{"formula": "Ni2AuSn", "sg": "Amm2", "xc": "DFT-r2SCAN", "density [g cm⁻³]": 12.14, "mean nearest-neighbour distance [Å]": 2.632, "cell parameter a [Å]": 4.277, "b-axis length [Å]": 5.511, "c-axis length [Å]": 10.05, "⟨d_NN⟩ (Au site, 12-fold coordination) [Å]": 2.789}
{"formula": "Mg4RuAg3", "sg": "No. 123", "xc": "DFT-r2SCAN", "K_0 [GPa]": 81}